DFT results

Q: What does py-sc-fermi, on r²SCAN's energies with HSE06's band edges give for BeZnGe2As4 [I-4, #82] (put: acceptor, on: cation, density: saturated, kelvin: 300, level: hse06-edges) (remark: or more)?
A: The log10 of the dissolved acceptor atoms per cm³ is 20.8.